With r2SCAN+rVV10, we obtain for FNPd in #2 a reflectance dip wavelength of 550 nm and a R_min at the reflectivity dip of 20 %. With r2SCAN+U+rVV10, we obtain for Br₆Ge₂V in #12 a formation energy from the elements of -0.76 eV/atom. Calculations on In₃O₇P in #160 with DFT-r2SCAN yield an O 2p orbital occupancy per atom of 5.0 and a band center ε_2p − E_VBM of occupied O states of -2.05 eV. Calculations on CaAu4ZnIn2 in R-3m with DFT-r2SCAN yield a mean Bader charge on calcium atoms of 1.45 e, a mean Bader charge on gold atoms of -0.82 e, a mean Bader charge on zinc atoms of 0.62 e and a mean Bader charge on indium atoms of 0.61 e. Calculations on Cu7P12S9Cl7 in P63mc with r2SCAN+SOC yield a r2SCAN band gap with spin-orbit coupling of 1.69 eV. With DFT-r2SCAN, we obtain for MgRh₃Sr₃ in #63 a principal EFG component V_zz at the Mg site of -2.81 ×10²¹ V/m², an EFG asymmetry (Mg) of 0.86, a size of the Mg NMR quadrupolar coupling C_Q of 13.5 MHz and a highest Mg NQR frequency of 3.66 MHz. Calculations on SrCaIn2Br6 in R3 with r2SCAN+rVV10 yield a Ca–Br nearest-neighbor distance of 2.86 Å, a Sr–Br nearest-neighbor distance of 2.99 Å and an In–Br nearest-neighbor distance of 3.29 Å. Calculations on Cs₃DyS₆Y₂ in #12 with r2SCAN+rVV10 shifted to the HSE06 gap yield a refractive index n (λ → ∞) of 2.17, a high-frequency dielectric constant of 4.70, a refractive index at 589 nm of 2.26, a birefringence Δn at long wavelengths of 0.050, an optical anisotropy Δn (589 nm) of 0.063 and a V-number of 16. With DFT-r2SCAN, we obtain for Al₇Ba₃Cu₂ in #166 an average Bader volume of Ba of 26.0 Å³, an average Bader volume of Cu of 22.4 Å³ and an average Bader volume of Al of 21.1 Å³. With DFT-r2SCAN, we obtain for Al₄BaGe₂Pt in #166 an absorptive part ε_2 of the interband dielectric function averaged from 800 to 2500 nm of 14. Calculations on Rb2LiSrBr5 in Cmc21 with r2SCAN+rVV10 shifted to the HSE06 gap yield an E_onset (direct absorption, α = 1/μm) of 5.60 eV, a calculated absorption onset relative to the band gap of 0.06 eV, an E_onset (direct absorption, α = 10/μm) of 6.61 eV, an α_direct at λ = 589 nm of 0.00 per μm and an ideal solar cell efficiency η (thickness L = 0.5 μm, direct absorption) of 0.0 %. With DFT-r2SCAN, we obtain for BCu₂Mg₂Pt₄ in #139 an absorptive part ε_2 of the interband dielectric function averaged from 800 to 2500 nm of 32. With DFT-r2SCAN, we obtain for ScCoPdIn in F-43m an atomic volume of 16.5 Å³/atom. Calculations on ZnC₂H₆ in #14 with r2SCAN+rVV10 yield a mean Bader charge on zinc atoms of 0.83 e, a mean Bader charge on carbon atoms of -0.42 e and a mean Bader charge on hydrogen atoms of 0.00 e. With DFT-r2SCAN, we obtain for AuCa₂Ir in #123 a Ca 3d partial density of states at the Fermi level per eV per Ca atom of 0.17, an Ir 5d partial density of states at the Fermi level per eV per Ir atom of 0.23 and an Au 5d partial density of states at the Fermi level per eV per Au atom of 0.019. With r2SCAN+rVV10, we obtain for ClCs₂O₂ in #12 a magnetization of 0.089 T. With r2SCAN+rVV10, we obtain for Eu3GaP3 in Cmce a magnetization of 1.44 T and a spin polarization ratio at the Fermi level of 88 %. With DFT-r2SCAN, we obtain for MgRuZn in #74 a shortest Ru–Ru distance of 2.52 Å, a shortest Zn–Zn distance of 2.52 Å and a Mg–Zn nearest-neighbor distance of 2.95 Å. With r2SCAN+rVV10, we obtain for K₃S₆Sb₂Sc in #12 a distance to the convex hull of 36 meV atom⁻¹, a cohesive energy per atom of 3.81 eV/atom, a mass density of 3.36 g/cm3 and an energy of formation including the spin-orbit interaction of -1.223 eV/atom. With DFT-r2SCAN, we obtain for recoil-free γ-ray resonance absorption by iridium-193 in IrNb₅Pt₄ in #123 an Ir isomer shift relative to Ir metal of 1.18 mm/s. With DFT-r2SCAN, we obtain for Ni₉Ti₂Zr in #166 a real part of the relative permittivity at 633 nm of 10 and an ε″(633 nm) of 43. Calculations on PbGe3Br8 in R-3m with r2SCAN+rVV10 shifted to the HSE06 gap yield a refractive index n (λ → ∞) of 2.35, a high-frequency dielectric constant of 5.54, a refractive index at 589 nm of 2.50, a birefringence Δn at long wavelengths of 0.086, an optical anisotropy Δn (589 nm) of 0.102 and a V-number of 13. Calculations on C₃S₃Ta₄Ti₂ in #15 with DFT-r2SCAN yield an electronic density of states N(E_F) with SO coupling of 0.30 per eV per atom and a binding energy per atom relative to free atoms (SOC included) of 6.98 eV/atom. With DFT-r2SCAN, we obtain for AgHf₂Zn₆ in #191 a reflectance dip wavelength of 480 nm and a R_min at the reflectivity dip of 48 %.